Simulation summary

Q: What does r²SCAN+U give for orthorhombic Be2MnO4 [Cmmm, #65]?
A: The total magnetic moment per atom is 0.00 μB per atom.